Computed values

1. amorphous HfO₂ bearing 6.7 fluorine atoms per square nanometer, reaction Hf(NMe2)4 → Hf(NMe2)3* + NMe2* (Hf(NMe2)4 = tetrakis(dimethylamido)hafnium), 1.19 nm² cell: ωB97M-V//r²SCAN+rVV10 (remark: r2SCAN+rVV10 missed its lab check on barriers; a lower path may exist; one patch of a glass that a learned potential made; the saddle may be that of another motion; the slab has a lower form) activation barrier from the adsorbed state 1.50 eV, ΔE_TS (vs. separated reactants) -1.54 eV
2. clean TiN(100) surface, reaction Mo(CO)6 → Mo(CO)5* + CO* at a full inhibitor layer of ethanol (bound by EtOH → C2H5O* + ½ H2; 6.7 per nm²), less one molecule per cell,, 1.78 nm² cell: rev-vdW-DF2//r²SCAN+rVV10 (remark: not checked against measurements) ΔE_TS (vs. separated reactants) 1.22 eV, activation barrier from the adsorbed state 1.66 eV, ΔE‡ shift of the TS level by the inhibitor (inhibited − uninhibited, best site on each) 1.79 eV